Formula	Symmetry	System	Theory	Remark	Result
CHfNTi	R3m, rhombohedral	neutral point defect H<sub>i</sub>, 28-atom cell, from the pure elements	DFT-PBEsol	doubtful: it includes the strain energy of another functional's geometry	formation energy E<sub>f</sub> 1.0 eV
GaInSSe	-	sheet	DFT (LDA)	doubtful	ionization energy 5.9 eV
L10 FeNi	-	(110) surface plane, 7.0 Å film	PET-OMat-S (machine-learned potential)	-	E<sub>surf</sub> 2.5 J m-2
MgZnF4	P-421m	Li substituting for Zn, 1 in 4	DFT-PBE	doubtful	total spin moment per cell 0.999 μ_B